At the r2SCAN ΔSCF level, an O atom (neighbours Zn at 1.94 Å (which has 4 O), Zn at 1.96 Å (3 O), Zn at 2.16 Å (5 O), In at 2.27 Å (6 O); 2.52 Å from the defect) at an O vacancy (charge +2; the missing O was bonded to 1 In and 3 Zn; nearest metals Zn at 2.1 Å, In at 2.2 Å, Zn at 2.3 Å, Zn at 2.4 Å and In at 3.4 Å) in amorphous oxide of In and Zn in the atomic ratio 1:3 (remark: not checked against measurements; a learned potential made the glass; includes a lasting rearrangement of the glass; without the cell's charged background, about 0.2 eV higher per unit of positive charge) shows a core-level O 1s binding-energy shift (relative to its element's mean in the defect-free film) of 0.08 eV. According to HSE06 ΔSCF on r2SCAN geometries, an O atom (neighbours Ga at 1.96 Å (which has 4 O), Ga at 2.00 Å (4 O), Ga at 2.02 Å (5 O), In at 2.17 Å (5 O); 2.41 Å from the defect) at an O vacancy (charge +2; the missing O was bonded to 1 In, 2 Ga and 1 Zn; nearest metals In at 2.3 Å, Zn at 2.3 Å, Ga at 2.4 Å, Ga at 2.7 Å and Ga at 2.9 Å) in a-InGaZnO₄ (remark: not checked against measurements; a learned potential made the glass; includes a lasting rearrangement of the glass; without the cell's charged background, about 0.2 eV higher per unit of positive charge) has a core-level O 1s binding-energy shift (relative to its element's mean in the defect-free film) of 1.09 eV.